Formula & Space group & Case & Theory & Remark & Result \\
\hline
c-[CH(O)CHCHCHCHCHCHCH]* + O* → c-[C(O)CHCHCHCHCHCHCH]* + OH* on Cu(111) & - & - & RPBE//rev-vdW-DF2 & not checked against measurements & reaction energy (each species adsorbed separately) -1.06 eV \\
zinc-blende CdS & F-43m & interstitial Si & HSE06 & - & distance from the Si atom to its nearest neighbour, S (charge 0) 2.06 Å \\
initially clean Mo(110) after adsorption of 10.7 N atoms per nm² & - & removal of one surface atom as Mo(g), cell area 0.84 nm² & rev-vdW-DF2//r²SCAN+rVV10 & not checked against measurements; a rebuilt layer, which a real surface needn't reach; an upper bound & removal energy (at the easiest site found, with any ligands taken from the surface) 6.57 eV \\
single gas-phase pair of neutral C and Sc atoms & - & lowest-energy state found, with respect to the isolated atoms & scalar-relativistic r²SCAN & not checked against measurements & interaction energy (0.35 Å apart) 828.0 eV; interaction energy (0.4 Å apart) 597.0 eV; interaction energy (0.45 Å apart) 445.3 eV; interaction energy (0.5 Å apart) 339.0 eV; interaction energy (0.6 Å apart) 196.6 eV; interaction energy (0.7 Å apart) 110.2 eV \\
single Rh adatom on Rh(111) at an C coverage of 0.25 ML & - & - & transition-state theory on r²SCAN+rVV10 with PBEsol's prefactor & not checked against measurements; the slab's magnetism may be an artefact; the added element's arrangement is assumed & rate per path of hopping in the easiest direction (25 °C) 2.9e-12 s⁻¹; rate per path of hopping in the easiest direction (100 °C) 2.1e-07 s⁻¹; rate per path of hopping in the easiest direction (250 °C) 0.074 s⁻¹; rate per path of hopping in the easiest direction (400 °C) 87 s⁻¹ \\
abstraction reaction SiCl$_{4}$ + SiH$_{3}$ → SiCl$_{3}$ + SiH$_{3}$Cl in the gas phase & - & - & transition-state theory with Eckart tunneling on r²SCAN-D4//ωB97X-D3(BJ) & - & log10 of the rate constant in cm³ molecule⁻¹ s⁻¹ (100 °C, high-pressure limit) -19.2; log10 of the rate constant in cm³ molecule⁻¹ s⁻¹ (200 °C, high-pressure limit) -17.6; log10 of the rate constant in cm³ molecule⁻¹ s⁻¹ (300 °C, high-pressure limit) -16.6; log10 of the rate constant in cm³ molecule⁻¹ s⁻¹ (400 °C, high-pressure limit) -15.9 \\
zinc blende AlP & No. 216 & substitutional tantalum impurity at the aluminum site (Ta$_{Al}$), neutral charge state, spin magnetic moment 2 μ$_{B}$ & HSE06 (partly with r²SCAN force constants) + T-matrix & not checked against measurements; leaves out scattering by the defect's spin or reorientation & resonant phonon-scattering frequency 2.1 THz \\
4H-SiC & - & tungsten at an interstitial site (W$_{i}$), 4H polytype, charge +3, spin 1/2, about Cs symmetry, nucleus: C with 4 Si at 1.83 to 1.90 Å, 3.94 Å from the atom with the most spin, mean of 2 alike & PBEsol on HSE06 geometries & - & isotropic ¹³C hyperfine coupling a 15.2 MHz; axial ¹³C hyperfine coupling b (A∥ = a + 2b) 1.82 MHz; net spin on the atom (in its Voronoi cell) 0.017 electrons \\